Calculated properties

We ran PET-OMat-S (machine-learned potential) on tetragonal Mn4NiAl5 (P4/mmm, tetragonal) (+1% biaxial strain in the (100) plane) and found that its strain energy is 2.296 meV atom⁻¹ and its half-trace of the in-plane stress tensor (compression negative) is 2.771 GPa.

When CdSiO3 (P21/c) (-1% uniaxial strain along [010]) is calculated with PET-OMat-S+D3(BJ) (machine-learned potential), the strain energy is 0.659 meV atom⁻¹ and the uniaxial stress σ (positive in tension) is -1.612 GPa.

We ran PET-OMAD-S (machine-learned potential) on fcc Ir (Fm-3m) (+1.5% biaxial strain in the (110) plane) and found that its strain energy is 15.61 meV atom⁻¹ and its half-trace of the in-plane stress tensor (compression negative) is 11.19 GPa.

We ran SevenNet-l3i5 (machine-learned potential) on monoclinic KLiZnO2 (C2/m, monoclinic) (+1.2% uniaxial strain along [001]) and found that its strain energy is 0.556 meV atom⁻¹ and its uniaxial stress σ (positive in tension) is 1.102 GPa.

We ran r2SCAN on Mg3TiRh4 (P4/mmm) (+2.4% uniaxial strain along [001]) (remark: doubtful) and found that its strain energy is 3.187 meV atom⁻¹.

We ran GFN1-xTB (tight binding) on monoclinic Pb5HgSe6 (C2/m, monoclinic) (+1.5% biaxial strain in the (001) plane) and found that its strain energy is 3.133 meV atom⁻¹ and its half-trace of the in-plane stress tensor (compression negative) is 1.317 GPa.

When orthorhombic In3GaAs2Sb2 (Amm2, orthorhombic) (+2% biaxial strain in the (010) plane, other dimensions held) is calculated with PBEsol, the strain energy is 8.222 meV atom⁻¹ and the half-trace of the in-plane stress tensor (compression negative) is 2.130 GPa.

When Ba2Ag4In3Ga (P-4m2) (-1% uniaxial strain along [110]) is calculated with MACE-MPA-0 (machine-learned potential), the strain energy is 0.195 meV atom⁻¹ and the uniaxial stress σ (positive in tension) is -0.229 GPa.